crystal; space group; method; formation energy [eV/atom]
tetragonal AgNa15Rb8Sb8Se32; I-4; HSEsol; -0.85
tetragonal MnTe2O5; P4_2/nbc; r2SCAN+U; -1.44
orthorhombic InPdNb2; Pmma; r2SCAN; -0.32
triclinic Al4Cu3AgTe8; P1; r2SCAN+rVV10; -0.39
Ca5Ac2; I4/mmm; r2SCAN; 0.00
monoclinic HgNO2; P2_1/c; r2SCAN+rVV10; -0.23
GaOF; Pnma; r2SCAN; -2.43
tetragonal CuWTi; P4/nmm; r2SCAN; -0.12
monoclinic CrLi4O5; C2/c; r2SCAN; -2.07
La3SnTe2; C2/c; r2SCAN+rVV10; -1.60
Cu2GeSe2S; Cmc21; r2SCAN+rVV10; -0.30
tetragonal Bi2FeHf4; I4/mcm; r2SCAN; -0.28